Calculated properties

Y6Zn5Ga (space group Cmmm) | r2SCAN | reflectance at 450 nm 52 % | reflectance at 550 nm 51 % | reflectance at 633 nm 51 % | reflectance at 650 nm 51 %
monoclinic GeS$_2$O$_6$ (space group P2$_1$/c, monoclinic) | r2SCAN | convex hull distance ΔE$_{hull}$ 32 meV per atom | atomisation energy per atom 4.28 eV/atom | ρ$_{calc}$ 3.29 g/cc
monoclinic Au-In-Ga compound Au$_3$In$_2$Ga$_2$ (space group C2/m, monoclinic) | r2SCAN | V$_{zz}$(In) 15.8 ×10²¹ V/m² | electric field gradient asymmetry η at the indium nucleus 0.25 | absolute value of eQV_zz/h at the indium nucleus 296 MHz | In NQR frequency ν$_{NQR}$ (highest line) 49.0 MHz | V$_{zz}$(Ga) -7.14 ×10²¹ V/m² | electric field gradient asymmetry η at the gallium nucleus 0.24
triclinic C$_{19}$H$_{14}$NP (space group P$\bar{1}$, triclinic) | r2SCAN+rVV10 | hole effective mass at 5 degrees from the crystallographic a direction 9.3 m0 | hole effective mass at 15° from [01$\bar{1}$] 21 m0 | hole effective mass at 18° from [111] 45 m0
La2Pd3InSn4 (space group P-4m2) | r2SCAN | real permittivity ε′ at 633 nm 0.35 | Im(ε) at 633 nm 22
Sr8Ni3N8 (space group C2/m) | r2SCAN | hole effective mass along [010] 0.79 m0 | hole effective mass along a 6.4 m0
monoclinic rubidium potassium neptunium chloride Rb$_2$KNpCl$_6$ (space group P2$_1$/c, monoclinic) | r2SCAN+rVV10 shifted to the HSE06 gap | long-wavelength limit of the optical refractive index n$_∞$ 1.60 | optical dielectric constant 2.56 | refractive index n (λ = 589 nm) 1.62 | optical birefringence (λ → ∞) 0.016 | birefringence value (Δn) at λ = 589 nm 0.018 | ν$_d$ 46
tetragonal Hf-Mn-Cu compound Hf$_2$MnCu (space group P4/mmm, tetragonal) | r2SCAN | cell volume per atom 17 Å3/atom